Simulation summary

r²SCAN+rVV10 predicts that the band of the O-H stretch of weakly hydrogen-bonded OH bonded to Si (the higher in wavenumber of 2 such; 2 modes per cell) at the reacting site before the step Sn-O-H* + HfCl4 → Sn-O-HfCl3* + HCl (earlier: SnCl4 binds at O-H and loses Cl as HCl, then H2O replaces the grafted group's Cl with OH, releasing HCl (three times)) on α-cristobalite SiO2(101) with 4.9 single silanols per nm² (1.6 nm² cell) (remark: such values missed their lab check in r2SCAN+rVV10) has a harmonic wavenumber of the lowest mode in the band of 3749 cm⁻¹, an upper end of the band's harmonic frequency range of 3779 cm⁻¹, a harmonic infrared absorption frequency for surface-normal polarisation of 3752 cm⁻¹ and a harmonic wavenumber for an electric field parallel to the surface of 3764 cm⁻¹.